Relaxed structures from a DFT study of randomly placed S atoms on Rh sites in Rh (Fm-3m); 2.9 per 100 lattice sites

They can include metastable forms, forms that only their symmetry keeps from distorting, and reference structures, such as a clean host or a free molecule. Many lattices were held, and may come from another functional. Learned potentials proposed many of the starting structures, and made any amorphous part.

A periodic cell (202 Rh and 6 S atoms), relaxed in PBEsol with the lattice free:
208
Lattice="3.7881 -9.4522 9.4402 3.7783 -7.5696 -11.3322 13.2152 5.6615 0.0075" pbc="T T T"
Rh 5.652 -7.568 -9.434
Rh 7.549 -5.7 -9.427
Rh 11.333 -5.668 -9.443
Rh 9.447 -3.78 -9.439
Rh 13.222 -3.799 -9.429
Rh 17.019 -3.774 -9.413
Rh 15.115 -1.901 -9.42
Rh 5.675 -5.673 -7.555
Rh 9.451 -5.677 -7.557
Rh 7.559 -3.784 -7.555
Rh 11.332 -3.782 -7.552
Rh 15.137 -3.817 -7.566
Rh 13.222 -1.906 -7.553
Rh 5.666 -9.432 -7.541
Rh 9.455 -9.441 -7.543
Rh 3.784 -7.561 -7.545
Rh 7.564 -7.56 -7.547
Rh 11.344 -7.566 -7.549
Rh 13.229 -5.679 -7.533
Rh 17.013 -5.692 -7.548
Rh 15.105 0.012 -7.536
Rh 5.682 -11.349 -5.661
Rh 9.454 -11.347 -5.666
Rh 11.348 -9.455 -5.662
Rh 7.562 -9.441 -5.667
Rh 5.673 -7.561 -5.661
Rh 9.453 -7.565 -5.664
Rh 13.224 -7.567 -5.669
Rh 17.004 -7.57 -5.661
Rh 3.785 -5.655 -5.67
Rh 7.56 -5.67 -5.663
Rh 11.334 -5.676 -5.659
Rh 15.122 -5.683 -5.672
Rh 5.664 -3.781 -5.664
Rh 9.449 -3.787 -5.665
Rh 13.221 -3.799 -5.677
Rh 17.008 -3.806 -5.66
Rh 7.566 -1.903 -5.682
Rh 11.334 -1.901 -5.659
Rh 15.113 -1.921 -5.693
Rh 13.219 0.016 -5.658
S 15.126 -0.529 -3.859
Rh 9.444 -13.218 -3.78
Rh 7.562 -11.346 -3.786
Rh 11.337 -11.337 -3.773
Rh 15.127 -11.338 -3.782
Rh 5.691 -9.467 -3.777
Rh 9.459 -9.461 -3.778
Rh 13.225 -9.456 -3.778
Rh 17.009 -9.456 -3.766
Rh 3.813 -7.567 -3.771
Rh 7.565 -7.562 -3.775
Rh 11.342 -7.568 -3.771
Rh 15.115 -7.57 -3.774
Rh 18.898 -7.579 -3.767
Rh 5.673 -5.662 -3.775
Rh 9.457 -5.681 -3.781
Rh 13.228 -5.677 -3.775
Rh 17.006 -5.686 -3.77
Rh 3.78 -3.762 -3.784
Rh 7.563 -3.795 -3.786
Rh 11.328 -3.803 -3.777
Rh 15.117 -3.81 -3.775
Rh 5.69 -1.881 -3.814
Rh 9.447 -1.902 -3.774
Rh 13.206 -1.902 -3.774
Rh 7.566 0 -3.755
Rh 11.337 0.005 -3.773
Rh 13.218 1.901 -3.766
Rh 9.428 -15.105 -1.887
Rh 7.557 -13.215 -1.885
Rh 11.343 -13.217 -1.882
Rh 15.118 -13.19 -1.891
Rh 20.771 -11.352 -1.881
Rh 5.673 -11.34 -1.886
Rh 9.453 -11.342 -1.886
Rh 13.23 -11.343 -1.887
Rh 17.009 -11.348 -1.879
Rh 7.569 -9.455 -1.887
Rh 15.121 -9.453 -1.885
Rh 18.89 -9.456 -1.873
Rh 11.342 -9.449 -1.88
Rh 5.68 -7.568 -1.888
Rh 9.457 -7.569 -1.885
Rh 13.231 -7.565 -1.882
Rh 17.006 -7.567 -1.878
Rh 3.795 -5.668 -1.883
Rh 7.575 -5.692 -1.889
Rh 11.34 -5.678 -1.884
Rh 15.115 -5.676 -1.885
Rh 1.864 -3.771 -1.879
Rh 5.693 -3.781 -1.882
Rh 9.449 -3.79 -1.882
Rh 13.216 -3.789 -1.88
Rh 17.012 -3.799 -1.878
S 3.769 -2.387 -1.902
Rh 7.568 -1.904 -1.891
Rh 11.336 -1.918 -1.891
Rh 15.108 -1.888 -1.875
Rh 9.473 -0.029 -1.9
Rh 13.193 0.01 -1.871
S 7.085 1.461 -1.877
Rh 11.333 1.902 -1.896
Rh 13.217 3.796 -1.881
Rh 5.505 -0.158 -1.844
Rh 9.343 1.909 -0.117
Rh 7.56 -15.109 0.008
Rh 9.447 -13.223 0.006
Rh 7.566 -11.34 0.004
Rh 11.344 -11.343 0.003
Rh 15.112 -11.329 0.014
Rh 5.679 -9.459 0.008
Rh 9.456 -9.454 0.003
Rh 13.235 -9.453 0.009
Rh 17.007 -9.457 0.013
Rh 3.789 -7.56 -0.005
Rh 7.57 -7.57 0
Rh 11.348 -7.568 0.005
Rh 15.115 -7.563 0.006
Rh 18.897 -7.57 0.014
Rh 5.695 -5.694 0.004
Rh 9.453 -5.673 0.005
Rh 13.229 -5.674 0.007
Rh 17.004 -5.679 0.006
Rh 3.778 -3.767 0.006
Rh 7.58 -3.8 0.011
Rh 11.338 -3.786 0.009
Rh 15.109 -3.795 0.008
Rh 9.454 -1.897 0.011
Rh 13.22 -1.893 0.002
Rh 1.867 -1.83 0.011
Rh 7.548 -0.02 -0.017
Rh 11.342 0.022 0.024
Rh 15.098 -0.01 0.001
S 3.631 0.372 -0.028
Rh 5.68 1.907 -0.013
Rh 13.231 1.891 0.024
Rh 11.344 3.773 0.017
Rh 5.728 -1.915 0.069
S 10.925 1.909 1.501
Rh 7.57 -13.228 1.897
Rh 5.675 -11.332 1.885
Rh 9.456 -11.342 1.893
Rh 13.227 -11.348 1.897
Rh 15.111 -9.464 1.89
Rh 7.574 -9.447 1.891
Rh 11.345 -9.447 1.896
Rh 5.676 -7.564 1.888
Rh 9.469 -7.565 1.895
Rh 13.231 -7.563 1.898
Rh 16.997 -7.565 1.904
Rh 3.782 -5.696 1.895
Rh 7.579 -5.702 1.896
Rh 11.345 -5.675 1.894
Rh 15.122 -5.672 1.9
Rh 1.883 -3.768 1.893
Rh 5.71 -3.814 1.901
Rh 9.457 -3.787 1.899
Rh 13.23 -3.783 1.895
Rh 16.994 -3.777 1.891
S 3.894 -2.334 1.917
Rh 7.569 -1.9 1.915
Rh 11.348 -1.891 1.908
Rh 15.116 -1.9 1.89
Rh 5.7 -0.001 1.909
Rh 9.462 0.018 1.895
Rh 13.236 -0.017 1.912
Rh 5.68 -13.213 3.778
Rh 7.567 -11.328 3.775
Rh 13.231 -9.454 3.791
Rh 5.672 -9.446 3.772
Rh 9.463 -9.443 3.78
Rh 3.79 -7.556 3.778
Rh 7.564 -7.556 3.771
Rh 11.356 -7.553 3.797
Rh 15.123 -7.563 3.776
Rh 5.682 -5.681 3.787
Rh 9.46 -5.675 3.789
Rh 13.236 -5.668 3.783
Rh 17.003 -5.677 3.779
Rh 3.78 -3.783 3.794
Rh 7.571 -3.791 3.788
Rh 11.345 -3.772 3.778
Rh 15.12 -3.78 3.786
Rh 9.447 -1.883 3.778
Rh 13.231 -1.888 3.786
Rh 11.353 -0.005 3.795
Rh 15.11 -0.012 3.793
Rh 7.547 -9.443 5.634
Rh 5.673 -11.324 5.659
Rh 5.677 -7.556 5.665
Rh 9.469 -7.55 5.694
Rh 13.245 -7.544 5.674
Rh 3.792 -5.675 5.669
Rh 7.565 -5.662 5.668
Rh 11.363 -5.652 5.667
Rh 15.121 -5.656 5.678
Rh 9.453 -3.776 5.665
Rh 13.241 -3.782 5.668
Rh 17.003 -3.774 5.663
Rh 11.342 -1.894 5.675
Rh 15.115 -1.884 5.671
Rh 5.661 -9.441 7.547
Rh 7.551 -7.546 7.544
Rh 13.221 -5.643 7.54
Rh 3.775 -7.551 7.558
Rh 9.457 -5.631 7.553
Rh 15.121 -3.759 7.555

A periodic cell (202 Rh and 6 S atoms), relaxed in PBEsol with the lattice free:
208
Lattice="3.7925 -9.4535 9.4419 3.7799 -7.5709 -11.3333 13.2212 5.6602 0.0091" pbc="T T T"
Rh 5.659 -7.554 -9.436
Rh 7.563 -5.695 -9.435
Rh 11.344 -5.67 -9.438
Rh 9.453 -3.783 -9.438
Rh 13.231 -3.801 -9.425
Rh 17.026 -3.779 -9.41
Rh 15.121 -1.9 -9.419
Rh 9.455 -9.445 -7.555
Rh 7.569 -7.555 -7.555
Rh 5.679 -5.674 -7.56
Rh 9.459 -5.677 -7.556
Rh 7.563 -3.788 -7.556
Rh 15.147 -3.817 -7.563
Rh 5.669 -9.432 -7.545
Rh 3.784 -7.565 -7.55
Rh 11.353 -7.569 -7.545
Rh 13.24 -5.682 -7.531
Rh 17.024 -5.694 -7.544
Rh 11.339 -3.782 -7.55
Rh 13.229 -1.906 -7.549
Rh 15.109 0.008 -7.534
Rh 5.686 -11.35 -5.664
Rh 9.463 -11.347 -5.667
Rh 11.356 -9.458 -5.66
Rh 7.567 -9.443 -5.672
Rh 5.677 -7.562 -5.665
Rh 9.458 -7.569 -5.664
Rh 13.232 -7.57 -5.667
Rh 17.014 -7.574 -5.659
Rh 3.791 -5.659 -5.679
Rh 7.566 -5.674 -5.666
Rh 11.342 -5.678 -5.658
Rh 15.131 -5.685 -5.671
Rh 5.668 -3.784 -5.665
Rh 9.457 -3.788 -5.665
Rh 13.228 -3.802 -5.674
Rh 17.019 -3.806 -5.66
Rh 7.569 -1.909 -5.682
Rh 11.34 -1.902 -5.655
Rh 15.117 -1.922 -5.687
Rh 13.224 0.016 -5.656
Rh 9.453 -13.224 -3.776
Rh 7.566 -11.345 -3.788
Rh 11.346 -11.341 -3.773
Rh 15.136 -11.342 -3.779
Rh 5.693 -9.466 -3.778
Rh 9.465 -9.464 -3.779
Rh 13.236 -9.46 -3.774
Rh 17.018 -9.459 -3.765
Rh 3.815 -7.565 -3.77
Rh 7.571 -7.567 -3.778
Rh 11.35 -7.57 -3.77
Rh 15.125 -7.572 -3.772
Rh 18.905 -7.576 -3.765
Rh 5.679 -5.666 -3.779
Rh 9.462 -5.685 -3.781
Rh 13.238 -5.678 -3.773
Rh 17.013 -5.686 -3.769
Rh 3.78 -3.776 -3.796
Rh 7.569 -3.799 -3.784
Rh 11.334 -3.805 -3.774
Rh 15.127 -3.811 -3.773
Rh 5.692 -1.883 -3.807
Rh 9.453 -1.903 -3.773
Rh 13.214 -1.904 -3.771
S 15.134 -0.529 -3.848
Rh 7.569 0 -3.751
Rh 11.345 0.004 -3.77
Rh 13.226 1.901 -3.762
Rh 9.433 -15.086 -1.883
Rh 7.558 -13.211 -1.885
Rh 11.359 -13.226 -1.877
Rh 15.137 -13.192 -1.884
Rh 17.019 -11.351 -1.877
Rh 5.675 -11.338 -1.888
Rh 9.46 -11.346 -1.885
Rh 13.238 -11.346 -1.883
Rh 20.767 -11.346 -1.876
Rh 7.574 -9.457 -1.888
Rh 11.35 -9.452 -1.88
Rh 15.128 -9.456 -1.882
Rh 18.9 -9.455 -1.871
Rh 5.685 -7.567 -1.889
Rh 9.466 -7.574 -1.885
Rh 13.239 -7.569 -1.882
Rh 17.012 -7.569 -1.877
Rh 3.799 -5.669 -1.88
Rh 7.587 -5.697 -1.888
Rh 11.346 -5.681 -1.882
Rh 15.123 -5.678 -1.881
Rh 1.872 -3.761 -1.874
Rh 5.708 -3.791 -1.88
Rh 9.455 -3.79 -1.882
Rh 13.224 -3.792 -1.877
Rh 17.022 -3.8 -1.877
S 3.825 -2.416 -1.933
Rh 7.572 -1.899 -1.886
Rh 11.347 -1.918 -1.889
Rh 15.116 -1.89 -1.87
Rh 9.479 -0.033 -1.901
Rh 13.207 0.011 -1.869
S 7.047 1.491 -1.867
Rh 11.339 1.9 -1.893
Rh 13.218 3.794 -1.885
Rh 5.499 -0.158 -1.832
S 3.341 0.171 -0.074
Rh 9.353 1.908 -0.115
Rh 7.557 -15.103 0.012
Rh 9.454 -13.226 0.004
Rh 7.571 -11.338 0.005
Rh 11.354 -11.347 0.006
Rh 15.122 -11.33 0.017
Rh 5.685 -9.459 0.009
Rh 9.464 -9.457 0.005
Rh 13.244 -9.456 0.013
Rh 17.016 -9.458 0.016
Rh 3.794 -7.562 -0.005
Rh 7.579 -7.573 0.002
Rh 11.356 -7.572 0.007
Rh 15.122 -7.566 0.008
Rh 18.903 -7.57 0.017
Rh 5.704 -5.698 0.005
Rh 9.462 -5.675 0.006
Rh 13.237 -5.677 0.009
Rh 17.012 -5.68 0.008
Rh 3.778 -3.762 0.012
Rh 7.59 -3.801 0.011
Rh 11.345 -3.787 0.012
Rh 15.119 -3.796 0.011
Rh 9.459 -1.897 0.012
Rh 13.228 -1.895 0.004
Rh 1.863 -1.828 0.01
Rh 7.55 -0.012 -0.019
Rh 11.347 0.015 0.024
Rh 15.11 -0.006 0.004
Rh 5.694 1.922 0.004
Rh 13.236 1.887 0.024
Rh 11.349 3.773 0.018
Rh 5.72 -1.908 0.081
S 10.943 1.907 1.493
Rh 7.576 -13.228 1.898
Rh 13.237 -11.35 1.9
Rh 5.679 -11.333 1.886
Rh 9.462 -11.343 1.894
Rh 7.58 -9.452 1.894
Rh 11.353 -9.453 1.9
Rh 15.12 -9.465 1.895
Rh 5.681 -7.564 1.888
Rh 9.48 -7.572 1.898
Rh 13.239 -7.564 1.9
Rh 17.004 -7.567 1.907
Rh 3.784 -5.693 1.895
Rh 7.591 -5.71 1.898
Rh 11.352 -5.679 1.896
Rh 15.131 -5.676 1.9
Rh 1.886 -3.763 1.89
Rh 5.733 -3.835 1.9
Rh 9.466 -3.789 1.902
Rh 13.238 -3.785 1.896
Rh 17.004 -3.779 1.893
S 4.03 -2.291 1.927
Rh 7.58 -1.9 1.916
Rh 11.359 -1.887 1.909
Rh 15.127 -1.899 1.891
Rh 5.71 0.017 1.908
Rh 9.468 0.016 1.897
Rh 13.251 -0.011 1.914
Rh 5.686 -13.216 3.778
Rh 7.572 -11.329 3.778
Rh 13.239 -9.456 3.797
Rh 5.679 -9.447 3.774
Rh 9.469 -9.448 3.785
Rh 3.795 -7.557 3.779
Rh 7.569 -7.56 3.772
Rh 11.364 -7.557 3.801
Rh 15.132 -7.565 3.781
Rh 5.689 -5.685 3.79
Rh 9.468 -5.679 3.792
Rh 13.242 -5.671 3.785
Rh 17.014 -5.678 3.781
Rh 3.779 -3.777 3.786
Rh 7.584 -3.797 3.795
Rh 11.352 -3.775 3.78
Rh 15.122 -3.783 3.78
Rh 9.456 -1.885 3.78
Rh 13.239 -1.889 3.787
Rh 11.359 -0.005 3.797
Rh 15.123 -0.01 3.794
Rh 7.555 -9.443 5.643
Rh 5.677 -11.325 5.661
Rh 5.678 -7.555 5.667
Rh 9.47 -7.557 5.695
Rh 13.253 -7.547 5.678
Rh 3.798 -5.67 5.668
Rh 7.568 -5.665 5.671
Rh 11.372 -5.654 5.671
Rh 15.131 -5.659 5.68
Rh 9.461 -3.779 5.669
Rh 13.25 -3.786 5.669
Rh 17.003 -3.775 5.658
Rh 11.35 -1.896 5.677
Rh 15.122 -1.886 5.669
Rh 5.645 -9.428 7.53
Rh 13.232 -5.645 7.545
Rh 7.568 -7.554 7.56
Rh 3.764 -7.54 7.552
Rh 9.465 -5.642 7.558
Rh 15.128 -3.759 7.557

A periodic cell (202 Rh and 6 S atoms), relaxed in PBEsol with the lattice free:
208
Lattice="3.7771 -7.5624 -11.3367 -11.3503 3.7757 -7.5603 7.5638 11.3366 -3.7709" pbc="T T T"
Rh -1.91 3.781 -20.784
Rh -0.003 5.657 -20.776
Rh -5.685 -1.894 -18.896
Rh -3.793 -0.008 -18.892
Rh -1.913 1.889 -18.884
Rh -3.794 3.773 -18.895
Rh 0 3.766 -18.906
Rh -1.897 5.652 -18.899
Rh 1.878 5.662 -18.877
Rh -0.01 7.546 -18.89
Rh -5.683 -3.788 -17.001
Rh -7.572 -1.904 -17.009
Rh -3.793 -1.901 -17
Rh -5.681 -0.011 -17.004
Rh -1.913 -0.007 -16.995
Rh -3.781 1.874 -17.01
Rh -0.012 1.885 -17.005
Rh 3.786 1.884 -16.995
Rh -1.894 3.776 -17.004
Rh 1.887 3.769 -16.998
Rh 5.676 3.775 -16.989
Rh -3.796 5.652 -17.015
Rh -0.003 5.652 -17.014
Rh 3.785 5.663 -16.994
Rh -1.908 7.54 -17.013
Rh 1.89 7.548 -16.992
Rh -0.017 9.427 -17.006
Rh -1.896 11.319 -17.003
Rh -0.021 7.536 -15.15
Rh 1.911 9.391 -15.152
Rh -1.895 -5.67 -15.105
Rh -3.789 -3.786 -15.113
Rh -0.01 -3.774 -15.1
Rh -5.682 -1.901 -15.114
Rh -1.892 -1.891 -15.106
Rh 1.892 -1.896 -15.116
Rh -7.579 -0.016 -15.131
Rh -3.792 -0.022 -15.109
Rh 0.005 -0.004 -15.126
Rh 3.784 -0.005 -15.112
Rh -5.682 1.866 -15.121
Rh -1.896 1.889 -15.111
Rh 1.887 1.887 -15.113
Rh 5.674 1.884 -15.108
Rh -3.799 3.774 -15.136
Rh -0.005 3.774 -15.111
Rh 3.784 3.771 -15.114
Rh 7.579 3.762 -15.108
Rh -1.895 5.654 -15.128
Rh 1.902 5.651 -15.131
Rh 5.676 5.655 -15.105
Rh -3.799 7.538 -15.125
Rh 3.784 7.549 -15.112
Rh -1.914 9.426 -15.11
Rh 3.803 9.405 -13.251
Rh -0.006 -5.677 -13.212
Rh -1.885 -3.79 -13.234
Rh 1.894 -3.786 -13.225
Rh -3.781 -1.906 -13.222
Rh 0.005 -1.897 -13.23
Rh 3.78 -1.889 -13.223
Rh -5.694 -0.027 -13.241
Rh -1.886 -0.042 -13.24
Rh 1.886 -0.005 -13.228
Rh 5.671 -0.004 -13.223
Rh -7.578 1.87 -13.232
Rh -3.789 1.871 -13.239
Rh -0.002 1.886 -13.23
Rh 3.777 1.887 -13.226
Rh 7.551 1.891 -13.216
Rh -5.695 3.772 -13.247
Rh -1.902 3.765 -13.246
Rh 1.893 3.783 -13.233
Rh 5.678 3.765 -13.221
Rh 9.458 3.77 -13.22
Rh -3.804 5.646 -13.241
Rh 0.005 5.687 -13.237
Rh 3.796 5.657 -13.245
Rh 7.568 5.651 -13.219
Rh -5.698 7.537 -13.241
Rh -1.929 7.526 -13.249
Rh 5.667 7.54 -13.225
Rh -3.809 9.417 -13.241
Rh 0.008 9.395 -13.239
Rh -1.894 11.305 -13.193
S 1.462 7.551 -12.762
Rh -9.461 1.88 -11.35
Rh -5.729 1.9 -11.355
Rh -7.588 3.791 -11.351
Rh -1.906 5.621 -11.357
Rh -5.703 5.652 -11.36
Rh -3.811 7.544 -11.371
Rh 1.889 -5.671 -11.34
Rh 0.008 -3.79 -11.33
Rh 3.79 -3.791 -11.339
Rh -1.889 -1.916 -11.345
Rh 1.89 -1.902 -11.341
Rh 5.672 -1.896 -11.336
Rh -7.573 -0.043 -11.344
Rh -0.01 -0.019 -11.342
Rh 3.776 -0.016 -11.346
S -3.847 0.486 -11.294
Rh -1.872 1.878 -11.345
Rh 1.883 1.882 -11.341
Rh 5.653 1.885 -11.328
Rh -3.793 3.782 -11.348
Rh 0.006 3.787 -11.337
Rh 3.764 3.784 -11.338
Rh 7.568 3.766 -11.326
Rh 1.894 5.681 -11.341
Rh 5.676 5.651 -11.334
Rh 9.448 5.661 -11.333
Rh 3.81 7.541 -11.324
Rh 7.565 7.544 -11.336
Rh -5.677 9.446 -11.342
Rh 1.905 9.416 -11.347
S -1.438 9.872 -11.333
Rh -3.808 11.34 -11.338
Rh 0.148 11.469 -11.345
Rh -1.879 13.23 -11.332
Rh -0.183 7.585 -11.187
Rh -5.625 -0.075 -9.558
Rh -0.004 -1.911 -9.456
Rh 3.779 -1.897 -9.452
Rh -1.88 -0.041 -9.455
Rh 1.888 -0.015 -9.451
Rh 5.663 -0.015 -9.45
Rh -7.579 1.898 -9.489
Rh 3.773 1.883 -9.46
Rh -9.454 3.77 -9.457
Rh -5.732 3.782 -9.453
Rh 5.667 3.77 -9.453
Rh -3.788 5.637 -9.452
S -2.461 7.534 -9.468
Rh -5.698 7.55 -9.452
Rh -3.806 9.449 -9.452
Rh -1.878 11.316 -9.47
Rh 1.899 -3.789 -9.447
Rh -3.804 1.908 -9.447
Rh 0.003 1.875 -9.447
Rh -1.872 3.787 -9.441
Rh 1.895 3.761 -9.435
Rh -7.574 5.665 -9.447
Rh 0.002 5.655 -9.425
Rh 3.791 5.662 -9.441
Rh 7.562 5.66 -9.445
Rh 1.893 7.552 -9.423
Rh 5.683 7.554 -9.437
Rh -7.565 9.445 -9.447
Rh 3.778 9.434 -9.437
Rh 0.04 9.477 -9.388
Rh 1.905 11.34 -9.388
Rh -0.008 13.255 -9.404
Rh -1.878 -1.913 -7.56
Rh 1.893 -1.9 -7.565
Rh -3.789 -0.054 -7.578
Rh 0.028 -0.019 -7.562
Rh 3.778 -0.014 -7.568
Rh -1.879 1.884 -7.575
Rh 1.901 1.878 -7.557
Rh 5.661 1.876 -7.572
Rh -11.341 3.77 -7.56
Rh -7.582 3.773 -7.557
Rh -3.802 3.813 -7.554
Rh 0.029 3.775 -7.555
Rh 3.777 3.774 -7.565
Rh -5.712 5.652 -7.565
Rh 1.897 5.66 -7.558
Rh 5.67 5.658 -7.565
Rh 7.561 7.549 -7.551
Rh 3.791 7.553 -7.554
S -5.153 1.863 -7.504
Rh -1.852 5.672 -7.548
Rh -3.784 7.557 -7.535
Rh 0.02 7.56 -7.549
Rh 1.915 9.437 -7.523
Rh 5.679 9.44 -7.546
Rh -1.867 9.462 -7.537
Rh 0.007 11.339 -7.541
Rh 3.793 11.328 -7.531
Rh 0.023 -1.895 -5.664
Rh -1.876 -0.04 -5.666
Rh 1.893 -0.004 -5.685
S -0.52 1.886 -5.678
Rh 3.761 1.883 -5.681
Rh -5.694 3.786 -5.658
Rh -1.885 3.807 -5.658
Rh 1.908 3.78 -5.669
Rh -3.801 5.683 -5.669
Rh 0.026 5.667 -5.665
Rh 3.792 5.666 -5.669
Rh 5.672 7.546 -5.667
Rh -1.879 7.557 -5.663
Rh 1.907 7.559 -5.658
Rh 3.796 9.445 -5.656
Rh 7.571 9.436 -5.657
Rh 5.687 11.337 -5.663
Rh -3.786 1.883 -5.638
Rh 0.029 -0.008 -3.773
Rh -1.866 1.895 -3.752
Rh 1.898 1.894 -3.788
Rh 0.036 3.788 -3.768
Rh 3.779 3.78 -3.78
Rh 1.899 5.669 -3.775
Rh 3.782 7.556 -3.778
Rh 5.678 9.447 -3.775
Rh 0.025 1.886 -1.892
Rh 1.897 3.782 -1.89

A periodic cell (202 Rh and 6 S atoms), relaxed in PBEsol with the lattice free:
208
Lattice="0.0077 7.5576 11.3327 -0.0072 -11.3335 7.5531 15.1282 0.0113 0.0026" pbc="T T T"
Rh 7.57 -0.001 0.005
Rh 0.014 -1.904 1.832
Rh 7.573 -1.912 1.891
Rh 11.328 -1.89 1.872
S 3.87 -1.398 1.933
Rh 1.911 0.002 1.879
Rh 5.71 0.005 1.89
Rh 9.443 0.007 1.888
Rh 13.258 0.004 1.884
Rh 5.696 -5.659 3.775
Rh 1.93 -5.644 3.785
Rh 0.013 -3.839 3.782
Rh 3.813 -3.81 3.793
Rh 7.566 -3.781 3.781
Rh 11.329 -3.803 3.775
S 1.311 -1.961 3.753
Rh 5.671 -1.911 3.787
Rh 9.428 -1.89 3.78
S 12.705 -1.896 3.781
Rh 0.04 0.025 3.777
Rh 3.797 0.022 3.804
Rh 7.566 0.016 3.779
Rh 11.343 0.03 3.778
Rh 1.912 1.907 3.777
Rh 5.695 1.905 3.787
Rh 9.448 1.903 3.777
Rh 13.24 1.889 3.778
Rh 1.903 -7.57 5.705
Rh 5.678 -7.559 5.665
Rh 9.443 -7.56 5.667
Rh 13.215 -7.566 5.666
Rh 3.799 -5.664 5.684
Rh 7.559 -5.668 5.678
Rh 11.347 -5.667 5.669
Rh 15.121 -5.66 5.676
Rh 1.917 -3.794 5.685
Rh 5.682 -3.778 5.668
Rh 9.441 -3.79 5.674
Rh 13.255 -3.781 5.673
Rh 0.029 -1.896 5.703
Rh 3.795 -1.897 5.659
Rh 7.569 -1.885 5.67
Rh 11.332 -1.889 5.683
Rh 1.924 0.006 5.685
Rh 5.678 0.003 5.669
Rh 9.447 0.014 5.67
Rh 13.261 0.005 5.67
Rh 0.003 1.884 5.666
Rh 3.793 1.909 5.68
Rh 7.567 1.897 5.672
Rh 11.353 1.893 5.668
Rh 1.895 3.762 5.662
Rh 9.463 3.779 5.664
Rh 1.882 -9.463 7.533
Rh -0.004 -7.565 7.549
Rh 7.572 -7.557 7.546
Rh 11.345 -0.003 7.55
Rh 5.683 1.894 7.547
Rh 7.568 3.785 7.547
Rh 11.354 3.786 7.549
Rh 5.685 -9.439 7.554
Rh 9.447 -9.448 7.555
Rh 13.223 -9.443 7.555
Rh 3.794 -7.556 7.55
Rh 11.333 -7.558 7.551
Rh 1.891 -5.672 7.58
Rh 5.683 -5.671 7.557
Rh 9.454 -5.669 7.558
Rh 13.23 -5.665 7.56
Rh 0.003 -3.788 7.558
Rh 3.792 -3.784 7.56
Rh 7.565 -3.783 7.563
Rh 11.339 -3.777 7.552
Rh 1.919 -1.888 7.554
Rh 5.678 -1.891 7.554
Rh 9.435 -1.892 7.557
Rh 13.24 -1.892 7.551
Rh 3.799 0.01 7.557
Rh 7.574 0.003 7.559
Rh 15.127 0.001 7.556
Rh 1.89 1.891 7.558
Rh 9.461 1.895 7.551
Rh 13.243 1.896 7.554
Rh 3.795 3.789 7.558
Rh 15.127 3.789 7.551
Rh -0.007 -9.449 9.437
Rh 3.781 -9.429 9.434
Rh 7.566 -9.429 9.433
Rh 11.343 -9.446 9.433
Rh 1.891 -7.557 9.431
Rh 5.67 -7.56 9.437
Rh 9.459 -7.552 9.444
Rh 13.235 -7.554 9.433
Rh -0.001 -5.694 9.436
Rh 3.789 -5.684 9.436
Rh 7.563 -5.669 9.447
Rh 11.344 -5.673 9.441
Rh 1.892 -3.788 9.43
Rh 5.669 -3.782 9.448
Rh 9.455 -3.781 9.442
Rh 13.239 -3.784 9.434
Rh 0 -1.894 9.437
Rh 3.785 -1.891 9.435
Rh 7.548 -1.893 9.439
Rh 11.339 -1.895 9.432
Rh 1.906 0.011 9.43
Rh 5.681 0.003 9.437
Rh 9.452 -0.001 9.43
Rh 13.223 0.001 9.446
Rh 0.004 1.885 9.44
Rh 3.799 1.884 9.432
Rh 7.57 1.893 9.438
Rh 11.343 1.888 9.438
Rh 1.894 3.766 9.42
Rh 5.688 3.774 9.444
Rh 9.461 3.769 9.439
Rh 13.235 3.77 9.437
Rh 3.791 5.653 9.449
Rh 7.575 5.664 9.441
Rh 11.34 5.665 9.449
Rh 15.123 5.671 9.439
Rh 3.775 -7.573 11.315
Rh 7.553 -7.556 11.331
Rh 11.349 -7.559 11.333
Rh 15.121 -7.567 11.315
Rh 5.662 -5.677 11.324
Rh 9.454 -5.672 11.326
Rh 13.246 -5.67 11.323
Rh 0.007 -3.781 11.323
Rh 3.769 -3.783 11.325
Rh 7.563 -3.779 11.327
Rh 11.341 -3.782 11.323
Rh 1.893 -1.888 11.316
Rh 5.692 -1.88 11.318
Rh 9.455 -1.896 11.322
Rh 13.188 -1.896 11.302
Rh 3.791 0.002 11.323
Rh 7.574 -0.004 11.324
Rh 11.324 -0.017 11.32
Rh 15.128 0.006 11.302
Rh 1.911 1.912 11.313
Rh 5.689 1.884 11.326
Rh 9.46 1.879 11.326
Rh 13.212 1.872 11.33
Rh 0.009 3.778 11.32
Rh 3.802 3.758 11.315
Rh 7.572 3.771 11.326
Rh 11.342 3.775 11.33
Rh 1.903 5.64 11.294
Rh 5.69 5.639 11.332
Rh 9.447 5.663 11.314
Rh 13.234 5.671 11.319
Rh 3.797 7.538 11.321
Rh 11.34 7.551 11.341
Rh 15.132 7.556 11.331
S 1.886 -5.239 11.769
Rh 5.664 -7.538 13.224
Rh 13.243 -7.544 13.219
Rh 0.013 -5.67 13.208
Rh 3.76 -5.664 13.212
Rh 7.573 -5.661 13.209
Rh 11.344 -5.666 13.215
Rh 5.677 -3.782 13.214
Rh 9.449 -3.786 13.214
Rh 13.221 -3.769 13.214
Rh 3.828 -1.889 13.207
Rh 7.57 -1.893 13.219
Rh 11.335 -1.892 13.215
Rh 15.032 -1.855 13.2
Rh 1.911 -0.008 13.195
Rh 5.688 0.003 13.214
Rh 9.459 -0.004 13.22
Rh 0.059 1.949 13.205
Rh 3.799 1.91 13.207
Rh 7.579 1.882 13.215
Rh 11.327 1.88 13.216
Rh 1.98 3.838 13.22
Rh 5.687 3.762 13.213
Rh 9.449 3.77 13.211
Rh 13.242 3.764 13.205
S 13.726 0.225 13.252
Rh 1.882 -3.643 13.367
Rh 1.885 -5.66 15.126
Rh 5.694 -5.673 15.12
Rh 9.452 -5.666 15.114
Rh 13.22 -5.671 15.127
Rh 3.82 -3.789 15.13
Rh 7.566 -3.784 15.104
Rh 11.337 -3.781 15.106
Rh 15.087 -3.769 15.126
Rh 5.684 -1.9 15.108
Rh 9.456 -1.891 15.107
Rh 13.2 -1.91 15.123
S 1.943 -1.381 15.106
Rh 0.008 -0.018 15.132
Rh 3.812 0.018 15.106
Rh 7.56 0.001 15.112
Rh 11.325 -0.016 15.114
Rh 9.448 1.878 15.115
Rh 13.211 1.868 15.096
Rh 1.892 -3.777 16.995
Rh 5.683 -3.782 17.003
Rh 9.453 -3.775 16.995
Rh 13.227 -3.78 17.009
Rh 3.802 -1.913 16.991
Rh 7.567 -1.898 16.995
Rh 11.336 -1.896 17.003
Rh 15.114 -1.911 17.006
